Computed values

## layered hexagonal (held flat) Zn0.67Mg0.33O with Si on 2.08% of the cation sites and compensating vacancies on 2.08% of the cation sites, stress-free, one quasi-random Zn30Mg16SiO48 cell
r2SCAN+rVV10 results
remark: not checked against measurements
relative energy (wurtzite phase = 0): 32.3 meV per formula unit

## B1-phase GaN with Zn occupying 4.17% and Ge occupying 4.17% of cation sites, stress-free, one quasi-random Ga44Zn2Ge2N48 cell
DFT-LDA results
remark: the same calculation in r2SCAN+rVV10 missed its lab check
relative energy (wurtzite phase = 0): 861.7 meV per formula unit

## zinc blende GaN with Ca on 12.5% of the cation sites and Ge on 12.5% of the cation sites, stress-free, one quasi-random Ga36Ca6Ge6N48 cell
r2SCAN+rVV10 results
remark: not checked against measurements
relative energy (wurtzite phase = 0): 3.5 meV per formula unit

## B1-phase ZnO with Na occupying 16.7% and In occupying 16.7% of cation sites, stress-free, one quasi-random Zn32Na8In8O48 cell
r2SCAN meta-GGA results
remark: the same calculation in r2SCAN+rVV10 missed its lab check
relative energy (wurtzite phase = 0): -3.9 meV per formula unit